First-principles data

Crystal	Symmetry	Method	Remark	Formation energy [eV atom⁻¹]
ordered GeHf₀.₅Ti₀.₅O₃	P4/mmm	DFT (LDA)	doubtful: it includes the strain energy of another functional's geometry	-2.31
AlCo2Ni	P21/m	PET-OMat-S (machine-learned potential)	-	-0.21
AlNbC₂	P6₃mc	DFT-PBEsol	-	0.09
MoSiC2	P3m1	revTPSS	doubtful: it includes the strain energy of another functional's geometry	0.17
ordered Sc₂Se₁.₅Te₁.₅	P2/m	DFT-PBE	doubtful: it includes the strain energy of another functional's geometry	-1.37
Pb₅HgS₃Te₃	P3m1	DFT (LDA)	-	-0.24
Na₄SrSe₂F₂	P4/mmm	PBE+D3(BJ)	-	-1.77
AgFe₅O₈	Pmna	PBE+U	-	-1.48
AgAuS	Cmcm	DFT (LDA)	-	0.04
YNbSe2Te2	P-6m2	DFT (LDA)	doubtful: it includes the strain energy of another functional's geometry	-0.78
GaHfN2F	P-6m2	DFT-PBEsol	-	-1.28
Cu₂PbGeSe₄	I4̄	DFT-PBE	-	-0.23